Ge2 O8 Pb1 Si1 (Cmmm), keeping the SnGe2SiO8 lattice | PBEsol | mean NN distance 1.850 angstrom | average distance from the Pb site to its 6 nearest neighbors 2.082 angstrom
Ca3AsSb (Pmm2), +2% biaxial strain in the (001) plane, other dimensions held | PBE | mean NN distance 3.042 angstrom | minimum first-shell distance around As 2.988 angstrom | largest As–ligand distance in the first coordination shell 3.080 angstrom
ordered MnSe0.5Te0.5 (Cm), (010) in-plane biaxial strain of +2%, no out-of-plane cell relaxation | PBEsol | mean NN distance 2.531 angstrom | minimum first-shell distance around Te 2.665 angstrom | largest Te–ligand distance in the first coordination shell 2.703 angstrom
Mo1 O8 Re1 W2, 2D form, under an in-plane biaxial strain of +0.75% | PBEsol | mean NN distance 2.026 angstrom | separation of the outermost nuclei along the surface normal 2.420 angstrom | minimum first-shell distance around O 2.021 angstrom | largest O–ligand distance in the first coordination shell 2.052 angstrom